Computed values

We ran HSE06 on the (100) face of orthorhombic La3Ir (Pnma) (3.7 Å film) and found that its density of states within about 0.2 eV of the Fermi energy is 1.198 states/eV per atom.

We ran PBEsol on the (10-10) face of hexagonal Hf3Pd2In3 (P-62m) (19.3 Å film) and found that its surface formation energy is 1.84 J m-2.

When the neutral Cu vacancy (V_Cu) (next to 1 Au, 1 In and 6 Sn) in rhombohedral Au2Cu3InSn6 (R-3) (24-atom cell) is calculated with r2SCAN+SOC, the density of states within about 0.4 eV of the Fermi energy is 0.378 states/eV per atom.

We ran r2SCAN on a thin film exposing the (100) face of Sr2Ni3 (about 8 Å thick, with Eu for the outermost Sr) and found that its theoretical energy gap is 0.00 eV.